Calculated properties

HfSn2S4Se2 [Cm]; rVV10; G_VRH: 18.01 GPa; Hill-averaged Young's modulus: 45.86 GPa; Γ-point frequency of the computational cell's topmost phonon branch: 306.4 cm-1; enthalpy of mixing ΔH_mix from the Cm end members Sn3S4Se2 and Hf3S4Se2: 44.87 meV atom⁻¹; ν (Hill average): 0.273
SrPbMo2O8 [I-4]; PET-OMat-S (machine-learned potential); G_VRH: 26.03 GPa; Hill-averaged Young's modulus: 68.76 GPa; Γ-point frequency of the computational cell's topmost phonon branch: 810.7 cm-1; enthalpy of mixing ΔH_mix from the I41/a end members PbMoO4 and SrMoO4: -0.413 meV atom⁻¹; ν (Hill average): 0.321; longitudinal wave velocity of the polycrystalline aggregate: 4.219 km/s
CuHg2GaTe3S [Cm], +2.4% biaxial strain in the (001) plane; hybrid DFT (HSE06); volume per atom: 29 Å³/atom
Ca2CdZn3Se6 [P3m1]; LDA+SOC; calculated direct band gap: 0.870 eV
Pb3ZnSTeSe2 [Amm2]; r²SCAN+rVV10+SOC; ΔH_f: -0.5 eV per atom
TiHf2Ge6 [C222]; DFT (r2SCAN); density: 9.110 g/cm³; ⟨d_NN⟩: 2.707 Å; cell parameter a: 5.036 Å; lattice constant b: 8.772 Å; c-axis lattice parameter: 6.937 Å; mean separation ⟨d⟩ between hafnium and its 10 closest neighbors: 2.854 Å
CaZrPbO5 [P-1], +1.2% uniaxial strain along [100]; DFT (PBEsol); ΔE vs. the undeformed cell: 0.850 meV atom⁻¹; longitudinal stress in uniaxial tension (+) or compression (−): 1.619 GPa
PtAu [R-3m]; BLYP; volume per atom: 18 Å³/atom
NbVW2 [Fm-3m]; hybrid DFT (HSE06); ΔH_f: 0.0 eV per atom
Mn2CoSn [F-43m], +2.4% uniaxial strain along [111]; optB88-vdW; density of states within about 0.2 eV of the Fermi energy: 1.332 states/eV per atom; Fermi velocity averaged over the Fermi surface: 2.075 10⁵ m/s; spin polarization around the Fermi energy: -56.67 %; largest atomic spin magnetic moment: 3.171 μ_B
Co2GaGe [Fm-3m]; hybrid DFT (HSE06); volume per atom: 12 Å³/atom
Al5P2As2Bi [R3m]; DFT (r2SCAN) (remark: without LO-TO splitting); highest phonon wavenumber at q = 0 (without LO–TO splitting): 441 cm-1